Calculations on AuZrP2 in P4/nmm (on the lattice of CuZrP2) with HSE06 hybrid DFT yield a density of states within about 0.2 eV of the Fermi level of 0.252 states/eV per atom.
Calculations on SnS2 in P6_3/mmc, hexagonal with rev-vdW-DF2 yield a density of states within about 0.2 eV of the Fermi level of 0.243 states/eV per atom.
Calculations on BaPtGe2 in R-3m, rhombohedral (lattice parameters set to BaNiGe2 values) with BLYP yield a density of states within about 0.2 eV of the Fermi level of 0.433 states/eV per atom and a mean Fermi velocity of 6.065 10⁵ m/s.
With SOGGA11, we obtain for CoWSb2 in P63/mmc (remark: doubtful) a density of states within about 0.2 eV of the Fermi level of 0.554 states/eV per atom.
With PBEsol+SOC, we obtain for NpCuPO in P4/nmm, tetragonal (+1.6% uniaxial deformation along [001]) a density of states within about 0.2 eV of the Fermi level of 1.267 states/eV per atom, a largest spin moment on one atom of 2.794 μB and a largest orbital moment on one atom, in size of 2.339 μB.
With WC, we obtain for MnPd5P in P4/mmm, tetragonal (lattice parameters set to MnNi5P values) a density of states within about 0.2 eV of the Fermi level of 0.232 states/eV per atom, a spin polarisation near the Fermi level of 63.68 % and a largest spin moment on one atom of 3.406 μB.
Calculations on PdNb2Se6 in C2/m, monoclinic (under biaxial strain of -1% in the (100) plane) with rVV10 yield a density of states within about 0.2 eV of the Fermi level of 0.205 states/eV per atom, an energy relative to the unstrained cell of 1.415 meV/atom and a mean in-plane stress, positive in tension of -0.966 GPa.
With HISS, we obtain for Ti2W2Cu3 in P3m1 (on the lattice of Ta2Ti2Cu3) a density of states within about 0.2 eV of the Fermi level of 0.724 states/eV per atom.